Within HSE06, Mg2 O8 Sb2 Sr1 (space group R$\bar{3}$) (+1.5% biaxial strain in the (0001) plane) is found to have a strain perpendicular to the (0001) plane of -2.069 %.
ordered Sn$_{0.375}$Ge$_{0.3125}$Si$_{0.3125}$ (space group P3m1) (+1% biaxial strain in the (0001) plane) was studied in r2SCAN, where its strain perpendicular to the (0001) plane equals -0.343 %.
F3 K3 O3 Te1 (space group R3) (-3% biaxial strain in the (0001) plane) was studied in HSE06, where its strain perpendicular to the (0001) plane equals 3.785 %.
Within r2SCAN+D3(BJ), S9 Sb2 Si3 (space group P6$_3$/m) (+1% biaxial strain in the (0001) plane) is found to have a strain perpendicular to the (0001) plane of -0.895 %.
Mg1 S6 Se1 Zn6 (space group R3m) (+2% biaxial strain in the (0001) plane) was studied in r2SCAN, where its strain perpendicular to the (0001) plane equals -1.224 %.
S1 Se1 W1 (space group P3m1) (+1.5% biaxial strain in the (0001) plane) was studied in HSE06+D3, where its strain perpendicular to the (0001) plane equals -0.750 %.
Within r2SCAN+D3(BJ), ordered HfS$_{1.2}$Te$_{0.8}$ (space group P3m1) (+1.5% biaxial strain in the (0001) plane) is found to have a strain perpendicular to the (0001) plane of -0.830 %.
Ta8NiC4S8 (space group R-3m) (-0.5% biaxial strain in the (0001) plane) was studied in PBEsol, where its strain perpendicular to the (0001) plane equals 0.395 %.
Cu1 Sr1 (space group R$\bar{3}$m) (-0.75% biaxial strain in the (0001) plane) was studied in r2SCAN, where its strain perpendicular to the (0001) plane equals 0.415 %.
In2 Pb2 Po2 S3 (space group P$\bar{3}$m1) (+1.6% biaxial strain in the (0001) plane) was studied in r2SCAN+rVV10, where its strain perpendicular to the (0001) plane equals -1.655 %.
Within PBEsol, CsGdO2 (space group P63/mmc) (+4.5% biaxial strain in the (0001) plane) is found to have a strain perpendicular to the (0001) plane of -2.317 %.
Within r2SCAN+D3(BJ), ordered SnS$_{1.5}$Se$_{0.5}$ (space group P3m1) (+2% biaxial strain in the (0001) plane) is found to have a strain perpendicular to the (0001) plane of -1.580 %.
MnCo3 (space group P63/mmc) (-1% biaxial strain in the (0001) plane) was studied in PBEsol, where its strain perpendicular to the (0001) plane equals 0.584 %.
Within PBEsol, 413 MAX phase Ti$_4$AlN$_3$ (+1.2% biaxial strain in the (0001) plane) is found to have a strain perpendicular to the (0001) plane of -0.649 %.
Within r2SCAN, Cu1 La1 Pd1 Zn1 (space group R3m) (-1.5% biaxial strain in the (0001) plane) is found to have a strain perpendicular to the (0001) plane of 1.725 %.
Ge3 V5 (space group P6$_3$/mcm) (-3% biaxial strain in the (0001) plane) was studied in r2SCAN, where its strain perpendicular to the (0001) plane equals 0.999 %.